amorphous Al2O3 on an amorphous In3GaZn2O8 substrate, added S atom (bonded to 3 O at 1.48 to 1.61 Å; 1.1 Å into the amorphous In3GaZn2O8 from the interface) at an O vacancy with added S (charge +6; 1.1 Å into the amorphous In3GaZn2O8 from the interface) in a stack / HSE06 (remark: one small model of the interface; includes a wider rearrangement of the stack; an unsure alignment; atoms move off their sites; the passivant doesn't stay bonded at the defect) / IAO partial charge on S in the ground state 1.72 e
Si4O5N2-on-silicon system with (001) substrate orientation, added S atom (bonded to 2 Si at 2.10 to 2.12 Å with an angle of 95°; 4.0 Å into the amorphous Si4O5N2 from the interface) at an N dangling bond (backed by two Si) with S in place of the N (charge 0; 4.0 Å into the amorphous Si4O5N2 from the interface) in a stack / HSE06 (remark: one small model of the interface) / IAO partial charge on S in the ground state -0.43 e